Task: estimate the PBEsol result for a neutral V-on-Si antisite in VSi2 [I4/mmm] (27-atom cell).
Answer: mean density of states in a window of roughly ±0.4 eV centred on E$_F$ 0.490 states/eV per atom

Task: estimate the r²SCAN+SOC result for the (001) surface plane of Au$_2$CaMg$_4$ [P4$_2$/mnm] (6.7 Å thick) (remark: doubtful: it includes the strain energy of another functional's geometry).
Answer: γ$_{surf}$ 1.0 J/m2

Q: What does r2SCAN give for a Nb-on-Hf substitution (NbHf) in HfSnZr [P31m] (1/9 substitution)?
A: The unit-cell parameter a is 7.702 Å, the c is 3.928 Å, the average distance from the impurity site to the 4 nearest atoms is 2.817 Å and the per-atom volume change ΔV/V$_0$ is -0.635 %.

Q: What does LDA give for a neutral Ga vacancy (next to 1 N) in Ga3NAs2 [C2221] (24-atom cell)?
A: The calculated energy separation between the highest filled and lowest empty states is 0.000 eV.

Q: What does r2SCAN give for a neutral Cr vacancy in Mo2CrIr5 [Amm2] (32-atom cell)?
A: The mean density of states in a window of roughly ±0.4 eV centred on E$_F$ is 0.687 states/eV per atom.

Q: What does r2SCAN give for a neutral Pd antisite on the Mg site (PdMg) (14-fold site) in AgMg$_4$PdPt$_2$ [R$\bar{3}$m] (32-atom supercell)?
A: The mean density of states in a window of roughly ±0.4 eV centred on E$_F$ is 0.300 states/eV per atom.

Q: What does r2SCAN give for a neutral Mn monovacancy (VMn) (6-fold site) in Al$_2$B$_2$Mn$_3$ [Cmmm] (35-atom supercell) (remark: doubtful)?
A: The mean density of states in a window of roughly ±0.4 eV centred on E$_F$ is 0.399 states/eV per atom, the degree of spin polarisation around E$_F$ is -9.09 %, the total spin magnetic moment of the cell is 15.92 μB and the largest local spin magnetic moment μ$_{spin}$ is 3.045 μB.

Q: What does PBEsol give for the (11$\bar{2}$0) surface plane of CaMn$_2$Sb$_2$ [P$\bar{3}$m1] (6.3 Å thick) (remark: not the ground state)?
A: The mean nearest-neighbour distance is 2.630 Å, the film thickness measured between the outermost atomic centers is 4.698 Å and the shortest interatomic distance is 2.414 Å.

Q: What does r2SCAN give for a neutral I self-interstitial ($\mathrm{I_{i}}$) in ordered Cs$_{0.5}$Li$_{0.5}$I [P4/nmm] (64-atom supercell)?
A: The total spin magnetic moment of the cell is 1 μB and the largest local spin magnetic moment μ$_{spin}$ is 0.439 μB.

Task: estimate the HSE06 result for a (11-20) film of MgCN2 (about 8 Å thick, with Cd for the outermost Mg).
Answer: calculated lowest direct bandgap 3.928 eV

Task: estimate the MACE-MPA-0 (machine-learned potential) result for GeMnNi$_4$Si$_5$ [Cm].
Answer: formation energy from the elements -0.2 eV atom⁻¹

Q: What does r2SCAN give for the (10-10) surface of Mg2MnPd3 [P-3m1] (11.4 Å film) (remark: not the ground state)?
A: The mean density of states in a window of roughly ±0.2 eV centred on E$_F$ is 0.377 states/eV per atom.

Q: What does PBEsol give for a (010) film of AgInTiS3 (about 8 Å thick (on the ordered crystal's own axes), with Hg for the outermost In)?
A: The mean density of states in a window of roughly ±0.2 eV centred on E$_F$ is 0.348 states/eV per atom.

Q: What does r2SCAN give for a Bi-on-Se substitution (BiSe) in ordered Cd$_{0.5}$Hg$_{0.5}$C$_2$N$_2$Se$_2$ [P1] (1/8 substitution)?
A: The calculated maximum gap around the Fermi energy is 1.268 eV and the calculated energy separation between the highest filled and lowest empty states is 1.268 eV.

Q: What does optPBE-vdW give for a neutral Fe vacancy (14-fold site) in Fe4CoAl [P4/mmm] (24-atom cell)?
A: The mean density of states in a window of roughly ±0.4 eV centred on E$_F$ is 0.814 states/eV per atom, the degree of spin polarisation around E$_F$ is -35.32 %, the total spin magnetic moment of the cell is 40.77 μB and the largest local spin magnetic moment μ$_{spin}$ is 2.659 μB.

Q: What does PBEsol give for Bi$_8$HfIn$_7$ [C2] (dopants close together)?
A: The minimum distance between the two hafnium atoms is 3.679 Å.